Simulation summary

- amorphous-phase InGaZnO4, O atom (bonded to 2 In and 1 Ga; 3.40 Å from the defect) at an O vacancy (charge +2; the missing O was bonded to 2 In and 2 Zn; nearest metals Zn at 2.1 Å, In at 2.3 Å, In at 2.4 Å, Zn at 2.6 Å and Ga at 3.2 Å): r²SCAN (remark: not checked against measurements; a learned potential made the glass; without the cell's charged background, about 0.2 eV higher per unit of positive charge; with the core hole its sign may differ) initial-state O 1s core-level binding energy shift relative to the O average in the defect-free film 0.10 eV, O 1s BE shift (initial state only, same atom, defective minus pristine) 0.22 eV